| crystal | space group | case | theory | remark | result | measured |
|---|---|---|---|---|---|---|
| molybdenum trioxide-II | - | 2D slab, 2 monolayers | vdW-DF2 | - | electron affinity 7.01 eV | MoO3 (Pnma): electron affinity = 6.4 eV |
| Sn2ZrPtS4Se4 | - | neutral Sn-on-Se antisite (next to 1 Pt and 2 Sn) in a sheet, 36-atom cell, from the pure elements | DFT (r2SCAN) | - | defect formation energy 1.34 eV | - |
| NbTiGe2 | Cmmm, orthorhombic | - | DFT (r2SCAN) | - | density of states within about 0.2 eV of the Fermi level 0.498 states/eV per atom | - |
| MgAg2Al | Fm-3m | (110) surface, 6.9 Å film | PET-OMAD-S (machine-learned potential) | - | surface energy 0.88 J/m² | - |
| Al2AsSb | P3m1, trigonal | neutral Sb vacancy (V_Sb), vs. pure elements, 36 atoms/cell | r2SCAN+D4 | doubtful: it includes the strain energy of another functional's geometry | defect formation energy 3.58 eV | - |
| ramsdellite manganese dioxide | Pnma, orthorhombic | (001) face, 9.2 Å thick film | DFT (PBEsol) | not the ground state | electron affinity 6.19 eV | MnO2 (β, P42/mnm): electron affinity = 5.29 eV (pyrolytic, high vacuum after heat treatment) |
| Sb4SSe2Te3 | Cm, monoclinic | - | PET-MAD-S 1.6+D3(BJ) (machine-learned potential) | - | shear modulus (Hill average) 18.10 GPa; Young's modulus (Hill average) 44.99 GPa; Poisson's ratio (Hill average) 0.243 | - |
| LuGaO3 | P63/mmc, hexagonal | - | MACE-MPA-0 (machine-learned potential) | - | energy of formation -2.94 eV per atom | - |